reaction Al(dmap)Cl2* → Al(dmap)Cl* + Cl* on Al-terminated θ-CuAl2(001), dmap: 1-dimethylamino-2-propoxide by harmonic transition-state theory on optB88-vdW//rev-vdW-DF2 (remark: the same calculation in rev-vdW-DF2 missed its lab check on barriers) -> log10 of the forward rate constant in s⁻¹ (200 °C) 8.8, log10 of the forward rate constant in s⁻¹ (300 °C) 9.5, log10 of the forward rate constant in s⁻¹ (400 °C) 9.9, log10 of the backward rate constant in s⁻¹ (300 °C, per site at unit coverages) 9.3, log10 of the reaction probability per collision from the gas (300 °C) 0.0
RhCl(PF₃)₂* dissociation to Rh(PF₃)₂* + Cl* on NH/Rh(111) with 3.8 NH species/nm², in-plane cell area 1.57 nm² by harmonic transition-state theory on rev-vdW-DF2 (remark: this method missed its lab check on clean surfaces' barriers; it may split as it lands; may be too fast, as any rise to the separated fragments isn't counted) -> log10 of the forward rate constant in s⁻¹ (200 °C) 8.7, log10 of the forward rate constant in s⁻¹ (300 °C) 9.4, log10 of the forward rate constant in s⁻¹ (400 °C) 10.0
BHBr₂* dissociation to BBr₂* + H* at the (321) surface of molybdenum by harmonic transition-state theory on RPBE//rev-vdW-DF2 -> log10 of the forward rate constant in s⁻¹ (200 °C) 8.4, log10 of the forward rate constant in s⁻¹ (300 °C) 9.2, log10 of the forward rate constant in s⁻¹ (400 °C) 9.9, log10 of the backward rate constant in s⁻¹ (300 °C, per site at unit coverages) 9.4, log10 of the reaction probability per collision from the gas (300 °C) 0.0
reaction Ta((CH3)3CN)(N(CH3)2)2* → Ta(N(CH3)2)2* + (CH3)3CN* on N-terminated ε-TaN(10-11) by harmonic transition-state theory on RPBE//rev-vdW-DF2 (remark: the saddle has no imaginary mode on a rigid slab) -> log10 of the forward rate constant in s⁻¹ (200 °C) -0.1, log10 of the forward rate constant in s⁻¹ (300 °C) 2.1, log10 of the forward rate constant in s⁻¹ (400 °C) 3.6, log10 of the backward rate constant in s⁻¹ (300 °C, per site at unit coverages) -0.1
reaction Sc(acac)* → Sc* + acac* on Al/Sc-terminated Al3Sc(111), acac: acetylacetonate by harmonic transition-state theory on optB88-vdW//rev-vdW-DF2 (remark: the same calculation in rev-vdW-DF2 missed its lab check on barriers; an earlier saddle may be higher) -> log10 of the forward rate constant in s⁻¹ (200 °C) -6.2, log10 of the forward rate constant in s⁻¹ (300 °C) -3.0, log10 of the forward rate constant in s⁻¹ (400 °C) -0.6, log10 of the backward rate constant in s⁻¹ (300 °C, per site at unit coverages) 8.9
dissociation of adsorbed CH₃N into CH₂N* and H* on Si-terminated NiSi₂(111) by harmonic transition-state theory on RPBE//rev-vdW-DF2 -> log10 of the forward rate constant in s⁻¹ (200 °C) 9.5, log10 of the forward rate constant in s⁻¹ (300 °C) 10.1, log10 of the forward rate constant in s⁻¹ (400 °C) 10.6, log10 of the backward rate constant in s⁻¹ (300 °C, per site at unit coverages) 6.4
surface reaction TiNI₂_ads → TiNI_ads + I_ads on TiN(100), N/Ti termination by harmonic transition-state theory on optB88-vdW//rev-vdW-DF2 (remark: the same calculation in rev-vdW-DF2 missed its lab check on barriers; the saddle has no imaginary mode on a rigid slab) -> log10 of the forward rate constant in s⁻¹ (200 °C) -1.2, log10 of the forward rate constant in s⁻¹ (300 °C) 1.2, log10 of the forward rate constant in s⁻¹ (400 °C) 2.9, log10 of the backward rate constant in s⁻¹ (300 °C, per site at unit coverages) 9.1
the reaction Al(N(CH3)2)F2* → Al(N(CH3)2)F* + F* on Al-terminated Al3Ta(110) by harmonic transition-state theory on rev-vdW-DF2 (remark: this method missed its lab check on barriers) -> log10 of the forward rate constant in s⁻¹ (200 °C) 5.4, log10 of the forward rate constant in s⁻¹ (300 °C) 6.9, log10 of the forward rate constant in s⁻¹ (400 °C) 8.0, log10 of the backward rate constant in s⁻¹ (300 °C, per site at unit coverages) 13.1, log10 of the reaction probability per collision from the gas (300 °C) 0.0
SiHF₂_ads → SiF₂_ads + H_ads on silicon-terminated TiSi₂(111) with the C54 structure by harmonic transition-state theory on rev-vdW-DF2 (remark: this method missed its lab check on barriers) -> log10 of the forward rate constant in s⁻¹ (200 °C) 10.0, log10 of the forward rate constant in s⁻¹ (300 °C) 10.4, log10 of the forward rate constant in s⁻¹ (400 °C) 10.6, log10 of the backward rate constant in s⁻¹ (300 °C, per site at unit coverages) 9.2
dissociation of adsorbed CHCCHCHC into adsorbed CCHCHC and CH on the Si-terminated NbSi₂(101̄2) surface by harmonic transition-state theory on RPBE//rev-vdW-DF2 (remark: the saddle has no imaginary mode on a rigid slab; the barrier may be too low, as DFT didn't follow the whole path) -> log10 of the forward rate constant in s⁻¹ (200 °C) -2.5, log10 of the forward rate constant in s⁻¹ (300 °C) 0.2, log10 of the forward rate constant in s⁻¹ (400 °C) 2.1, log10 of the backward rate constant in s⁻¹ (300 °C, per site at unit coverages) -2.4
reaction Ir(EtCp)(CO)* → Ir(EtCp)* + CO* on Ir(111) by harmonic transition-state theory on rev-vdW-DF2 (remark: this method missed its lab check on barriers) -> log10 of the forward rate constant in s⁻¹ (200 °C) 12.0, log10 of the forward rate constant in s⁻¹ (300 °C) 12.1, log10 of the forward rate constant in s⁻¹ (400 °C) 12.2, log10 of the backward rate constant in s⁻¹ (300 °C, per site at unit coverages) 8.9
CH₂CHO* + O* → CH₂CO* + OH* on Ru(0001) by harmonic transition-state theory on r2SCAN+rVV10//rev-vdW-DF2 (remark: the same calculation in rev-vdW-DF2 missed its lab check on barriers) -> log10 of the forward rate constant in s⁻¹ (200 °C, per site at unit coverages) -1.1, log10 of the forward rate constant in s⁻¹ (300 °C, per site at unit coverages) 1.4, log10 of the forward rate constant in s⁻¹ (400 °C, per site at unit coverages) 3.2, log10 of the backward rate constant in s⁻¹ (300 °C, per site at unit coverages) 4.9
the reaction Cu(hfac)(cod)* + O* → Cu(CF3C(O)CC(CF3)O)(cod)* + OH* on Cu(111), cod: 1,5-cyclooctadiene, hfac: hexafluoroacetylacetonate by harmonic transition-state theory on r2SCAN+rVV10//rev-vdW-DF2 (remark: the same calculation in rev-vdW-DF2 missed its lab check on barriers; the barrier may be too low, as DFT didn't follow the whole path) -> log10 of the forward rate constant in s⁻¹ (200 °C, per site at unit coverages) 10.8, log10 of the forward rate constant in s⁻¹ (300 °C, per site at unit coverages) 11.1, log10 of the forward rate constant in s⁻¹ (400 °C, per site at unit coverages) 11.4, log10 of the backward rate constant in s⁻¹ (300 °C, per site at unit coverages) 6.0
the reaction MoOCl4* + H* → MoOCl3* + HCl* on Mo/N-terminated β-Mo2N(001) by harmonic transition-state theory on optB88-vdW//rev-vdW-DF2 (remark: the same calculation in rev-vdW-DF2 missed its lab check on barriers; probably too high; only an estimate, as no saddle converged) -> log10 of the forward rate constant in s⁻¹ (200 °C, per site at unit coverages) 1.7, log10 of the forward rate constant in s⁻¹ (300 °C, per site at unit coverages) 4.0, log10 of the forward rate constant in s⁻¹ (400 °C, per site at unit coverages) 5.6, log10 of the backward rate constant in s⁻¹ (300 °C, per site at unit coverages) 11.8
ligand dissociation (Al(N(CH₃)₂)3I* → Al(N(CH₃)₂)2I* + N(CH₃)₂*) on the Al termination of Al₃Ti(110) by harmonic transition-state theory on rev-vdW-DF2 (remark: this method missed its lab check on barriers) -> log10 of the forward rate constant in s⁻¹ (200 °C) 9.1, log10 of the forward rate constant in s⁻¹ (300 °C) 9.8, log10 of the forward rate constant in s⁻¹ (400 °C) 10.3, log10 of the backward rate constant in s⁻¹ (300 °C, per site at unit coverages) -0.1
Ni(CH₂CHCH₂)(ad) + H(ad) → Ni(ad) + CH₃CHCH₂(ad) on Ni/Si-terminated NiSi(111) by harmonic transition-state theory on RPBE//rev-vdW-DF2 (remark: the saddle is only one stage's, and another may be higher; DFT didn't follow the whole path) -> log10 of the forward rate constant in s⁻¹ (200 °C, per site at unit coverages) 1.5, log10 of the forward rate constant in s⁻¹ (300 °C, per site at unit coverages) 3.7, log10 of the forward rate constant in s⁻¹ (400 °C, per site at unit coverages) 5.2, log10 of the backward rate constant in s⁻¹ (300 °C, per site at unit coverages) 4.2
the reaction CHCHC(CHC)CHCH* + O* → CHCHC(CHC)CHC* + OH* on Ni(111) by harmonic transition-state theory on RPBE//rev-vdW-DF2 -> log10 of the forward rate constant in s⁻¹ (200 °C, per site at unit coverages) -0.8, log10 of the forward rate constant in s⁻¹ (300 °C, per site at unit coverages) 1.7, log10 of the forward rate constant in s⁻¹ (400 °C, per site at unit coverages) 3.4, log10 of the backward rate constant in s⁻¹ (300 °C, per site at unit coverages) 3.2
dissociation of adsorbed SiHF₃ into SiHF₂* and F* on Si-terminated t-WSi₂(112) (tetragonal) by harmonic transition-state theory on optB88-vdW//rev-vdW-DF2 (remark: the same calculation in rev-vdW-DF2 missed its lab check on barriers) -> log10 of the forward rate constant in s⁻¹ (200 °C) 2.9, log10 of the forward rate constant in s⁻¹ (300 °C) 4.4, log10 of the forward rate constant in s⁻¹ (400 °C) 5.5, log10 of the backward rate constant in s⁻¹ (300 °C, per site at unit coverages) -2.7, log10 of the reaction probability per collision from the gas (300 °C) -8.4
Rh(CH₂CHCH₂)(CH₂CCH₂) dissociation into Rh(CH₂CHCH₂) and CH₂CCH₂ on the Si-terminated (011) surface of MnP-type RhSi (lattice axes b < a < c) by harmonic transition-state theory on optB88-vdW//rev-vdW-DF2 (remark: the same calculation in rev-vdW-DF2 missed its lab check on barriers) -> log10 of the forward rate constant in s⁻¹ (200 °C) 3.3, log10 of the forward rate constant in s⁻¹ (300 °C) 5.0, log10 of the forward rate constant in s⁻¹ (400 °C) 6.2, log10 of the backward rate constant in s⁻¹ (300 °C, per site at unit coverages) 4.4
surface reaction CCHCCHC_ads → CCHC_ads + CHC_ads over Co(0001) by harmonic transition-state theory on optB88-vdW//rev-vdW-DF2 (remark: the same calculation in rev-vdW-DF2 missed its lab check on barriers; the barrier may be too low, as DFT didn't follow the whole path) -> log10 of the forward rate constant in s⁻¹ (200 °C) 0.6, log10 of the forward rate constant in s⁻¹ (300 °C) 2.9, log10 of the forward rate constant in s⁻¹ (400 °C) 4.5, log10 of the backward rate constant in s⁻¹ (300 °C, per site at unit coverages) 5.1
dissociation of adsorbed CH₃Cl into adsorbed CH₃ and an adsorbed Cl atom on Si-terminated IrSi(011) (axes b < a < c) by harmonic transition-state theory on rev-vdW-DF2 (remark: this method missed its lab check on barriers) -> log10 of the forward rate constant in s⁻¹ (200 °C) 5.5, log10 of the forward rate constant in s⁻¹ (300 °C) 6.7, log10 of the forward rate constant in s⁻¹ (400 °C) 7.6, log10 of the backward rate constant in s⁻¹ (300 °C, per site at unit coverages) -10.2, log10 of the reaction probability per collision from the gas (300 °C) -4.3
MoI* + H* → Mo* + HI* step on the Si-terminated (110) facet of Mo₃Si by harmonic transition-state theory on rev-vdW-DF2 (remark: this method missed its lab check on barriers; probably too high; no saddle, and the path may rise further) -> log10 of the forward rate constant in s⁻¹ (200 °C, per site at unit coverages) -5.2, log10 of the forward rate constant in s⁻¹ (300 °C, per site at unit coverages) -1.7, log10 of the forward rate constant in s⁻¹ (400 °C, per site at unit coverages) 0.8, log10 of the backward rate constant in s⁻¹ (300 °C, per site at unit coverages) 12.4
reaction Al(acac)(CH3)* → Al(acac)* + CH3* on Al-terminated RuAl(100), acac: acetylacetonate by harmonic transition-state theory on RPBE//rev-vdW-DF2 -> log10 of the forward rate constant in s⁻¹ (200 °C) -5.6, log10 of the forward rate constant in s⁻¹ (300 °C) -2.4, log10 of the forward rate constant in s⁻¹ (400 °C) -0.1, log10 of the backward rate constant in s⁻¹ (300 °C, per site at unit coverages) 3.3
surface reaction CH₂OH_ads → CH₂_ads + OH_ads over W(110) by harmonic transition-state theory on optB88-vdW//rev-vdW-DF2 (remark: the same calculation in rev-vdW-DF2 missed its lab check on barriers) -> log10 of the forward rate constant in s⁻¹ (200 °C) 11.6, log10 of the forward rate constant in s⁻¹ (300 °C) 11.9, log10 of the forward rate constant in s⁻¹ (400 °C) 12.1, log10 of the backward rate constant in s⁻¹ (300 °C, per site at unit coverages) -3.4
reaction Hacac* → acac* + H* on Al/Ir-terminated IrAl(110), Hacac: acetylacetone (enol), acac: acetylacetonate by harmonic transition-state theory on optB88-vdW//rev-vdW-DF2 (remark: the same calculation in rev-vdW-DF2 missed its lab check on barriers) -> log10 of the forward rate constant in s⁻¹ (200 °C) 10.1, log10 of the forward rate constant in s⁻¹ (300 °C) 10.5, log10 of the forward rate constant in s⁻¹ (400 °C) 10.9, log10 of the backward rate constant in s⁻¹ (300 °C, per site at unit coverages) 4.2, log10 of the reaction probability per collision from the gas (300 °C) 0.0
reaction Ni(dmap)* → Ni(CH3N(CH3)CH2C(CH3)O)* + H* on Ni-terminated δ-Ni2Si(100) (axes b < a < c), dmap: 1-dimethylamino-2-propoxide by harmonic transition-state theory on rev-vdW-DF2 (remark: this method missed its lab check on barriers) -> log10 of the forward rate constant in s⁻¹ (200 °C) 6.6, log10 of the forward rate constant in s⁻¹ (300 °C) 7.9, log10 of the forward rate constant in s⁻¹ (400 °C) 8.8, log10 of the backward rate constant in s⁻¹ (300 °C, per site at unit coverages) 9.0
splitting of adsorbed CH₃CH₂CH₃ into adsorbed CH₃CH₂CH₂ and one hydrogen adatom on the silicon-terminated (101̄1) plane of hexagonal MoSi₂ by harmonic transition-state theory on optB88-vdW//rev-vdW-DF2 (remark: the same calculation in rev-vdW-DF2 missed its lab check on barriers) -> log10 of the forward rate constant in s⁻¹ (200 °C) -3.4, log10 of the forward rate constant in s⁻¹ (300 °C) -0.8, log10 of the forward rate constant in s⁻¹ (400 °C) 1.0, log10 of the backward rate constant in s⁻¹ (300 °C, per site at unit coverages) -1.9, log10 of the reaction probability per collision from the gas (300 °C) -12.5